First-principles data

According to ωB97X-D3(BJ), gaseous Si(OMe)3(acac)⁺ (doublet, cation of: (acetylacetonato)trimethoxysilane) has a highest net spin population on one methoxy moiety from Hirshfeld partitioning of 0.94 and a sum of Hirshfeld atomic spin populations over the acac ligand of 0.00.